| Formula | System | Theory | Remark | Transition level above valence band of GaAs (0/-1) [eV] |
|---|---|---|---|---|
| ordinary near-interface As–As bond in Al2O3/GaAs(001) (As-terminated substrate) | depth 1.0 Å in the GaAs, upper As-terminated (001) face against Al2O3, interface 1 | HISS | one site in one model; one charge is only metastable; the same calculation in HSE06 missed its lab check | 1.70 |